Computed values

compound; system; theory; remark; result
bare copper(111); "reaction SiH3(NSi2H6) → SiH2(NSi2H6)* + H* at a full inhibitor layer of butanethiol (bound by BuSH → C4H9S* + ½ H2; 6.1 per nm²), 1.48 nm² supercell"; rev-vdW-DF2//r²SCAN+rVV10; "not checked against measurements; a surface atom is drawn up, over an unknown barrier; from a constrained structure, not a true saddle"; "E_TS relative to the separated reactants 2.79 eV; E_a from the adsorbed state 3.11 eV; ΔE_TS = E_TS(with inhibitor) − E_TS(without inhibitor), best site on each surface 3.32 eV"
hydroxylated monoclinic HfO2(-111) surface with 2.3 terminal and 2.3 bridging OH groups per nm²; "reaction Ru(dmbd)(CO)3 → RuC9H10O3* (in which the surface's O-H bond parts; Ru(dmbd)(CO)3 = tricarbonyl(2,3-dimethylbutadiene)ruthenium), 1.31 nm² supercell"; r²SCAN+rVV10; this method missed its lab check on barriers; "E_a from the adsorbed state 0.79 eV; E_TS relative to the separated reactants -0.35 eV"
methylated amorphous SiO2 (a model of SiOCH), with 2.8 Si-CH3 and 1.4 OH per nm², carrying the product of O-H* + Ru(dmpd)2 → O-Ru(dmpd)* + Hdmpd; reaction Ru(dmpd)* + H2 → RuH(dmpd)* + H* (with that H on an atom that held the fragment), 1.45 nm² supercell; ωB97M-V//r²SCAN+rVV10; "not checked against measurements; one patch of a glass that a learned potential made; the precursor's own reaction is doubtful; the slab may have a lower form"; "E_a from the adsorbed state 1.08 eV; E_TS relative to the separated reactants 0.49 eV; reaction energy with the products still adsorbed, referenced to the separated reactants 0.24 eV"
bare tungsten(110); "HfCl4 adsorbed on a full inhibitor layer of butylsilane (bound by SiH3(nBu) → SiC4H11* + ½ H2; 4.7 per nm²), less one molecule per cell,, 1.48 nm² slab cell, gas phase at 10 Pa"; transition-state theory on rev-vdW-DF2//r²SCAN+rVV10; "not checked against measurements; the reference layer relaxed to a lower form; with estimated vibrations"; lg θ_eq for molecular adsorption at 250 °C, with no reactions considered -8.0
amorphous MoO3 with 4.1 OH/nm² (model of the native oxide on Mo); "reaction Ru(tmm)(CO)3 → Ru(tmm)(CO)2* + CO (Ru(tmm)(CO)3 = tricarbonyl(trimethylenemethane)ruthenium) at a full inhibitor layer of 3-hexyne (bound by hexyne + H* → C6H11*; 2.7 per nm²), less one molecule per cell,, 1.46 nm² slab cell, gas phase at 10 Pa"; transition-state theory on r²SCAN+rVV10; "not checked against measurements; an unconfirmed saddle; one patch of a glass that a learned potential made; with estimated vibrations"; "log10(net TOF / s⁻¹) at 250 °C, without competing reactions -11.7; log10(net TOF / s⁻¹) at 350 °C, without competing reactions -9.8"
hydroxylated monoclinic ZrO2(-111), with 4.5 bridging OH per nm², carrying the product of Ru(dmbd)(CO)3 → Ru(dmbd)(CO)2* + CO; reaction Ru(dmbd)(CO)2* + H2 → Ru(dmbd)(CO)2(H2) (which leaves the surface), 1.33 nm² supercell; optB88-vdW//r²SCAN+rVV10; not checked against measurements; "E_a from the adsorbed state 0.73 eV; E_TS relative to the separated reactants 0.53 eV; reaction energy with the products still adsorbed, referenced to the separated reactants 0.17 eV; reaction energy to the fully separated products, referenced to the separated reactants 0.89 eV; energy cost of desorbing the volatile by-product 0.72 eV"
bare ruthenium(0001); "HfCl4 adsorbed on a full inhibitor layer of butylsilane (bound by SiH3(nBu) → SiC4H10* + H2; 6.3 per nm²), 1.57 nm² slab cell, gas phase at 10 Pa"; transition-state theory on optB88-vdW//r²SCAN+rVV10; "not checked against measurements; the reference layer relaxed to a lower form; with estimated vibrations"; lg θ_eq for molecular adsorption at 250 °C, with no reactions considered -9.0
bare TiN(100); "reaction [C6H6N]* + SiH3(NSi2H6) → NSi2H6* + [C6H6N]SiH3* at a full inhibitor layer of aniline (bound by aniline → C6H6N* + ½ H2; 4.5 per nm²), less one molecule per cell,, 1.78 nm² cell, gas at 10 Pa"; transition-state theory on r²SCAN+rVV10; "not checked against measurements; an unconfirmed saddle; with estimated vibrations"; "log10 of the prefactor of the reaction from the adsorbed state in s⁻¹ at 250 °C 13.1; log10 of the rate constant from the adsorbed state in s⁻¹ at 250 °C -3.5"